Simulation summary

trigonal Si2Te3 (P-31m) by r²SCAN+rVV10 -> net magnetic moment 0.00 μB/atom
TiP2O7 (P21) by r²SCAN+U -> net magnetic moment 0.00 μB/atom
monoclinic Ti8C4N3 (C2/m) by DFT (PBEsol) -> net magnetic moment 0.00 μB/atom
tetragonal AlHf2Si2 (P4/mbm) by DFT (r2SCAN) -> net magnetic moment 0.00 μB/atom
rhombohedral BiAlCdTe (R3m) by r²SCAN+rVV10 -> net magnetic moment 0.00 μB/atom
trigonal AlCo2 (P-3m1) by DFT (r2SCAN) -> net magnetic moment 0.96 μB/atom
orthorhombic W3Lu2O12 by DFT (r2SCAN) -> net magnetic moment 0.00 μB/atom
tetragonal NbScGe (I4/mmm) by DFT (PBEsol) -> net magnetic moment 0.00 μB/atom
hexagonal Nb7Li3O19 (P6_3/m) by r²SCANh -> net magnetic moment 0.00 μB/atom
rhombohedral ordered ZnTe0.5S0.5 (R3m) by HSE06+D3 -> net magnetic moment 0.00 μB/atom
orthorhombic InScSe3 (Cmc2_1) by HSE06+D3 -> net magnetic moment 0.00 μB/atom
YNi3Si2 (P6/mmm) by DFT (r2SCAN) -> net magnetic moment 0.13 μB/atom
orthorhombic Ga8Tb3 (Immm) by DFT (r2SCAN) (remark: 4f moments left out) -> net magnetic moment 0.00 μB/atom
rhombohedral MnZr4P6O24 (R-3) by DFT (r2SCAN) (remark: the magnetic order is undecided) -> net magnetic moment 0.14 μB/atom
tetragonal Au3CaSi (P4/nmm) by DFT (r2SCAN) -> net magnetic moment 0.00 μB/atom
Zn2Sn2SbP3 (C2) by DFT (r2SCAN) -> net magnetic moment 0.00 μB/atom
rhombohedral Sc2O3 (R-3c) by DFT (r2SCAN) -> net magnetic moment 0.00 μB/atom
monoclinic ordered Sr0.5Ca0.5TiGeO5 (P2_1) by DFT (r2SCAN) -> net magnetic moment 0.00 μB/atom
orthorhombic GaY3S2 (Immm) by hybrid DFT (HSE06) -> net magnetic moment 0.00 μB/atom
monoclinic Ga2Ca3Ge4O14 (C2) by hybrid DFT (HSE06) -> net magnetic moment 0.00 μB/atom
cubic GaPd7 (Fm-3m) by DFT (r2SCAN) -> net magnetic moment 0.00 μB/atom
U2Tc (Cmmm) by DFT (r2SCAN) -> net magnetic moment 0.09 μB/atom
tetragonal Sn2Ni2Sr (P4/nmm) by r²SCAN+rVV10 -> net magnetic moment 0.00 μB/atom
tetragonal PbZn2SiP4 (I-4) by DFT (r2SCAN) -> net magnetic moment 0.00 μB/atom
CaZn11 (I41/amd) by DFT (r2SCAN) -> net magnetic moment 0.00 μB/atom
cubic ZnZr (Pm-3m) by r²SCAN+rVV10 -> net magnetic moment 0.00 μB/atom
monoclinic YRb3F6 (P2_1/c) by r²SCAN0 -> net magnetic moment 0.00 μB/atom
SrCaSn (Pnma) by r²SCAN+rVV10 -> net magnetic moment 0.00 μB/atom
cubic NiMgF6 (Fm-3m) by DFT (r2SCAN) -> net magnetic moment 0.00 μB/atom
SrZnOSe (P63mc) by DFT (r2SCAN) -> net magnetic moment 0.00 μB/atom
cubic SnRb4S4 (P-43n) by hybrid DFT (HSE06) -> net magnetic moment 0.00 μB/atom
tetragonal Ir2ThGe2 (P4/nmm) by DFT (r2SCAN) -> net magnetic moment 0.00 μB/atom